PET-OMat-S (machine-learned potential) predicts that a neutral Ta vacancy (6-fold site) in ε-tantalum nitride [No. 189] (Ta-rich case, periodic cell with 36 atoms) has a formation enthalpy of 3.01 eV.
DFT-r2SCAN gives a neutral Ir antisite on the vanadium site in Cu3Au-type Ir3V (V-rich case, periodic cell with 32 atoms) a formation enthalpy of 3.30 eV.
DFT (LDA) gives a neutral Te antisite on the S site (site 3 of 3) in Bi2S3Sb2Te3 [No. 8] (30-atom supercell, referenced to the pure elements) (remark: doubtful: it includes the strain energy of another functional's geometry) a formation enthalpy of 0.15 eV.
DFT-r2SCAN predicts that a neutral Ag antisite on the Tc site in silver pertechnetate (AgTcO4) [No. 88] (24-atom supercell, referenced to the pure elements) (remark: doubtful: it includes the strain energy of another functional's geometry) has a formation enthalpy of 11.26 eV.
DFT-PBE gives a neutral Cu-on-Sn antisite in Cu2ZnSnSe4 [I-42m] (32-atom cell, from the pure elements) a formation enthalpy of 1.15 eV.
PET-OMAD-S (machine-learned potential) gives a neutral Nb antisite on the Zr site (site 2 of 2) in C4NbZr3 [No. 166] (32-atom supercell, referenced to the pure elements) a formation enthalpy of 0.30 eV.
PET-MAD-S 1.6 (machine-learned potential) gives a neutral Bi-on-Ga antisite (site 2 of 2) in InGa2Bi3 [P3m1] (24-atom cell, from the pure elements) a formation enthalpy of 0.67 eV.
DFT-r2SCAN gives a neutral Zn-on-Ge antisite in chalcopyrite ZnGeP2 [I-42d] (32-atom cell, from the pure elements) a formation enthalpy of 1.11 eV.